Calculated properties

r2SCAN on HSE06 geometries gives a N_O-F_O pair in baddeleyite-type HfO2 (charge -1, spin 1/2, on the O site with 4 Hf at a mean 2.20 Å and the O site with 3 Hf at a mean 2.08 Å, about C1 symmetry, nucleus: Hf with 6 O at 2.07 to 2.28 Å and 1 F at 2.17 Å, with the most spin) (remark: hardly checked against measurements for such a metal; the orbital term is left out, and may be large; the isotropic part lacks core polarization) an isotropic component of the ¹⁷⁷Hf hyperfine tensor of -14.5 MHz and a ¹⁷⁷Hf anisotropic hyperfine parameter b (A∥ = a + 2b) of 5.74 MHz.